Calculated properties

| Formula | Space group | Functional | Density of states within about 0.4 eV of the Fermi level [states/eV per atom] |
|---|---|---|---|
| trigonal Ta₃Nb₂VN₆ | P31m, no. 157 | AM05 | 0.164 |
| tetragonal Li₂Fe₂PAs | P4mm, no. 99 | DFT (PBEsol) | 0.551 |